Computed values

Crystal  Space group  Case  Theory  Remark  Result
a free-standing (101) film of 8 cation layers cut from polar orthorhombic (Pca21) Hf0.5Zr0.5O2  -  polar axis c, Hf and Zr in alternate planes, at -1.5% biaxial strain, bare, faces named by its polarization as cut  HSE06 on r2SCAN+rVV10 geometries  not checked against measurements; the film left that phase as it relaxed, and what it became depends on the search; the k-mesh can miss a band edge  ionisation energy (polarization's positive face) 7.33 eV; ionisation energy (polarization's negative face) 7.13 eV; electron affinity (polarization's positive face) 2.32 eV; electron affinity (polarization's negative face) 2.12 eV; calculated band gap (counting any surface states) 5.01 eV
gas-phase reaction GaCl2(NMe2) → GaCl2 + NMe2  -  -  a collision-limit estimate on r2SCAN-D4//PBE0-D3(BJ)  not checked against measurements  log10 of an upper bound on the high-pressure rate constant in s⁻¹ (200 °C) -11.5; log10 of an upper bound on the high-pressure rate constant in s⁻¹ (300 °C) -6.1; log10 of an upper bound on the high-pressure rate constant in s⁻¹ (400 °C) -2.3
the reaction NH2N* → NHN* + H* on Mo(111)  -  -  rev-vdW-DF2  this method missed its lab check  activation barrier from the adsorbed reactant 0.83 eV
gaseous AlCl(OSiMe3)  -  name: chloro(trimethylsiloxo)aluminium  binary-encounter-Bethe (BEB) theory on Hartree-Fock orbitals with an ωB97M-V threshold  not checked against measurements  total electron-impact ionization cross section at 70 eV 18.7 Å²; total electron-impact ionization cross section at 100 eV 18.0 Å²; total electron-impact ionization cross section at 200 eV 14.1 Å²; total electron-impact ionization cross section at 500 eV 8.16 Å²; total electron-impact ionization cross section at 1000 eV 4.92 Å²
gas-phase dissociation SiHEt2 → SiEt2 + H  -  -  r2SCAN-D4//ωB97X-D3(BJ)  not checked against measurements  bond dissociation energy at 0 K 3.03 eV
MgAl2O4 spinel  Fd-3m  Mo on Mg's site  HSE06  -  distance from the Mo atom to its nearest neighbour, O (charge +1) 1.98 Å; displacement of the Mo atom from the lattice site (charge +1) 0.01 Å; distance from the Mo atom to its nearest neighbour, O (charge 0) 2.02 Å; displacement of the Mo atom from the lattice site (charge 0) 0.20 Å; distance from the Mo atom to its nearest neighbour, O (charge -1) 2.07 Å; displacement of the Mo atom from the lattice site (charge -1) 0.18 Å
clean α-Al2O3(0001) slab  -  N atom (bonded to 2 C and Zr, and to Al of the surface; one of 2 alike) of intact adsorbed ZrCp(NMe2)3, coverage 0.73 per nm²  r2SCAN on r2SCAN+rVV10 geometries  partly dissociated, with a bond stretched by over 18%; at best metastable, as a reacted form is lower  Bader charge of N (ground state) -1.43 e; Bader charge of N (with the core hole, counting its charge) -1.29 e; adsorbate's gain of Bader electrons with the core hole (which overstates the charge transfer) 0.16
dissociative electron ionisation of an isolated CHI2 molecule into CHI⁺, atomic iodine and 2 outgoing electrons  -  -  CCSD(T)//ωB97X-D3(BJ)  not checked against measurements  thermochemical threshold energy at 0 K 10.94 eV